Compound	Symmetry	Case	Functional	Remark	Result
dihafnium nitride (Hf2N)	P-3m1, trigonal	(10-10) surface plane, 11.1 Å film	HSE06	-	work function Φ 3.63 eV
InB3P4	P-4m2, tetragonal	selenium-for-phosphorus substitution (next to 4 B), 12.5% Se	r2SCAN	-	unit-cell parameter a 3.419 angstrom; unit-cell edge length c 10.16 angstrom; mean dopant-site bond length (CN = 4) 2.184 angstrom; volume change per atom 2.497 %
Ta-Nb-W compound Ta2NbW13	Amm2, orthorhombic	-	PBEsol	-	mean atomic volume 16.0 Å^3/atom
yttrium indium nitride (Y3InN2)	P6_3/mmc, hexagonal	hafnium-for-yttrium substitution (6-fold site), 1 in 18	PBEsol	-	unit-cell parameter a 3.451 angstrom; unit-cell edge length c 21.17 angstrom; mean dopant-site bond length (CN = 6) 2.338 angstrom; volume change per atom -1.447 %
TiPtAu	I4mm	(110) surface, 4.7 Å film	r²SCAN+SOC	-	computed bandgap energy 0.00 eV
yttrium indium oxide (Y6In3O2)	I4/mmm, tetragonal	-	HSE06	-	density of states N(E) averaged over approximately E_F ± 0.4 eV 0.385 states/eV per atom
Fr2MoOCl5	I4mm	neutral Cl interstitial, 36-atom cell	HSE06	-	computed largest spacing between adjacent energy levels near the Fermi level 2.412 eV; maximum local spin moment 0.902 μ_B
SnGeIn4Se8	R3m, rhombohedral	neutral indium vacancy (6-fold site), 28-atom cell	PBEsol	-	average outward relaxation of the first-neighbor shell around the defect -0.106 angstrom; maximum host-atom displacement 0.283 angstrom
CuGaSi2O6	R3	neutral O vacancy (next to 1 Cu and 2 Si), 40-atom cell	HSEsol	-	computed largest spacing between adjacent energy levels near the Fermi level 2.663 eV; computed E_LUMO − E_HOMO 2.663 eV
lithium barium magnesium silicide (Li2BaMg2Si2)	R-3m, rhombohedral	(10-10) surface plane, 3.9 Å film	PBEsol	-	density of states N(E) averaged over approximately E_F ± 0.2 eV 0.369 states/eV per atom
OsClBr3	Cc, monoclinic	neutral chlorine on the bromine site (site 2 of 3), 30-atom cell	HISS	-	computed largest spacing between adjacent energy levels near the Fermi level 1.666 eV; computed E_LUMO − E_HOMO 1.666 eV; net spin magnetization integrated over the cell 12 μ_B; maximum local spin moment 1.364 μ_B
Fe2RhAu5Al4	I4/mmm	-	PBEsol	-	mean atomic volume 14.9 Å^3/atom
Mn-Ni compound MnNi5	Cmmm, orthorhombic	(010) surface plane, 10.5 Å film	r2SCAN	doubtful	work function Φ 4.67 eV
Ni-Cu compound NiCu	R-3m, rhombohedral	-	PBEsol	-	density of states N(E) averaged over approximately E_F ± 0.4 eV 1.020 states/eV per atom; spin polarization P close to the Fermi level -19.28 %; maximum local spin moment 0.488 μ_B
Pb2STe(11-20) slab	R3m, rhombohedral	6.4 Å film	HISS	-	ionization energy 5.21 eV
SrIrBN	P4/nmm	(100) surface, 16.9 Å film	optB88-vdW	-	density of states N(E) averaged over approximately E_F ± 0.2 eV 0.486 states/eV per atom
NaAg2PS4	I-42m	-	HSE06	-	mean atomic volume 22.7 Å^3/atom
potassium iron silver fluoride (KFeAgF6)	C2, monoclinic	(100) surface plane, 11.8 Å film	PBEsol	-	magnetization M 0.44 Bohr magnetons per atom
rubidium strontium antimonide (RbSrSb)	P4/nmm, tetragonal	(100) surface plane, 8.4 Å film	HSE06	-	mean nearest-neighbour (NN) spacing 3.346 angstrom; film thickness (nucleus to nucleus) 5.779 angstrom; smallest interatomic separation 3.176 angstrom
CdK2GeSe4(100) slab	I-42m, tetragonal	4.0 Å film	r²SCAN+D3(BJ)	-	ionization energy 5.69 eV
hafnium carbide (Hf3C2)	C2/m, monoclinic	-	HSE03	-	computed bandgap energy 0.00 eV
LiFeMoO4Cl	P21/m	-	PBEsol	-	density of states N(E) averaged over approximately E_F ± 0.4 eV 0.406 states/eV per atom; spin polarization P close to the Fermi level -99.53 %; maximum local spin moment 3.356 μ_B
tin platinum sulfide (Sn3PtS8)	P-3m1, trigonal	-	DD-RSH-CAM	-	computed bandgap energy 2.31 eV
KRb2At3(11-20) slab	P-3m1, trigonal	7.8 Å film	HSE06	-	ionization energy 5.48 eV